Simulation summary

We ran r²SCAN+U on SrNi2(PO4)2·2H2O [C2/m] and found that its ρ is 3.95 g/cc and its energy above the convex hull of competing phases is -2 meV atom⁻¹.
When Y2SeS2 [Pnma] is calculated with DFT-r2SCAN, the ρ is 4.69 g/cc, the energy above the convex hull of competing phases is 36 meV atom⁻¹ and the cohesive energy Ec is 5.64 eV atom⁻¹.
When tetragonal Ga2FeSe4 [P-42m] is calculated with DFT-r2SCAN, the ρ is 5.00 g/cc, the energy above the convex hull of competing phases is 3 meV atom⁻¹ and the cohesive energy Ec is 3.54 eV atom⁻¹.
We ran r²SCANh on monoclinic SnTbO3Cl [C2/m] and found that its ρ is 6.18 g/cc and its energy above the convex hull of competing phases is 35 meV atom⁻¹.